Calculated properties

formula & case & method & average Ru–NH3 bond length [angstrom] & mean bond length ⟨Ru–O$_{w}$⟩ [angstrom] & total number of HBs donated to the outer solvating waters & number of solute–outer water hydrogen bonds with the solute as acceptor \\
\hline
[Ru(NH$_{3}$)$_{6}$(H$_{2}$O)]⁴⁺ in aqueous solution & capped trigonal prismatic, singlet & B3LYP-D4/C-PCM with 12 explicit outer waters & 2.129 & 2.056 & 14 & 0.00 \\